{"compound": "ZnCd3Se4", "space_group": "P-43m", "method": "HSE06", "theoretical band gap [eV]": 1.69}
{"compound": "TlBrF", "space_group": "Pm", "method": "HSE06+D3", "theoretical band gap [eV]": 2.93}
{"compound": "Mg14HgFeSi8O32", "space_group": "P-1", "method": "r2SCANh", "theoretical band gap [eV]": 2.55}
{"compound": "LaNaSe2", "space_group": "R-3m", "method": "HSE06", "theoretical band gap [eV]": 2.80}
{"compound": "CdCu2GeTe4", "space_group": "I-42m", "method": "HSE06", "theoretical band gap [eV]": 0.67}
{"compound": "TiPb3O5", "space_group": "P21", "method": "HSE06", "theoretical band gap [eV]": 3.56}
{"compound": "cobaltous perchlorate", "space_group": "R-3", "method": "r2SCAN+rVV10", "theoretical band gap [eV]": 1.84}
{"compound": "Ba8Sr2Au3RhO16", "space_group": "Pmm2", "method": "r2SCAN", "theoretical band gap [eV]": 0.89}
{"compound": "W4Gd2O15", "space_group": "P21/c", "method": "HSE06", "theoretical band gap [eV]": 5.48}
{"compound": "nickel cyanamide", "space_group": "R-3m", "method": "HSE06", "theoretical band gap [eV]": 3.01}
{"compound": "CdCaSiSe4", "space_group": "Ama2", "method": "r2SCAN+rVV10", "theoretical band gap [eV]": 2.32}
{"compound": "rubidium trifluoromethanolate", "space_group": "P21/c", "method": "DD-RSH-CAM with spin-orbit coupling", "theoretical band gap [eV]": 12.46}